DFT results

crystal	space group	method	mean distance from Se to its nearest neighbour [Å]	mean distance from S to its nearest neighbour [Å]
ThSe2S	Pm	r2SCAN+D3(BJ)	2.478	2.562
Sb8Se5S7	Pm	PBE+D3(BJ)	2.709	2.535
Bi2Ge2SSeTe3	Cm	GGA-PBEsol	2.617	2.373